Compound, Case, Method, Remark, Quadrupole coupling C_Q of ⁶⁷Zn [MHz]
amorphous ternary oxide containing gallium and zinc in a mole ratio of 1 to 2, "Zn atom (bonded to 4 O; 2.44 Å from the defect) at an O vacancy holding one H (charge -1; as H on metal; the missing O was bonded to 1 Ga and 2 Zn; nearest metals Zn at 1.5 Å, Ga at 1.6 Å, Zn at 1.9 Å, Ga at 3.2 Å and Zn at 3.2 Å)", HSE06 on r2SCAN geometries, "such values missed their lab check; a learned potential made the glass; metals trap two of the electrons, and in HSE06 such forms are almost never as stable as charge +1", 20.5
amorphous In-Ga-Zn oxide (In:Ga:Zn = 2:1:3), "Zn atom (bonded to 4 O; 3.49 Å from the defect) at an O vacancy (charge 0; the missing O was bonded to 3 In and 1 Zn; nearest metals Zn at 1.9 Å, In at 1.9 Å, In at 2.1 Å, In at 2.3 Å and Ga at 3.3 Å)", HSE06 on r2SCAN geometries, such values missed their lab check; a learned potential made the glass, 13.0